DFT results

| Crystal | Symmetry | System | Theory | Remark | Surface formation energy [J m⁻²] |
|---|---|---|---|---|---|
| (10-10) trigonal Au1 Pt2 Sr6 surface | P-31m | 12.9 Å film | PET-MAD-S 1.6 (machine-learned potential) | - | 0.72 |
| (100) tetragonal I1 O4 Tl1 surface | I41/a | 8.8 Å film | r²SCAN+SOC | - | 0.23 |
| (101) tetragonal Al6 Ta1 surface | I4/mmm | 8.4 Å film | DFT (PBEsol) | - | 1.53 |
| (0001) trigonal Pd2 Pt7 surface | P-31m | 20.3 Å film | hybrid DFT (HSE06) | doubtful: it includes the strain energy of another functional's geometry | 1.53 |